DFT results

Formula; Symmetry; Theory; First-stage gravimetric selenium release capacity [%]
Al4Mg2SSe7; R3m; DFT-r2SCAN; 32.0
Ge4Se3S; Pmn21; r2SCANh; 42.3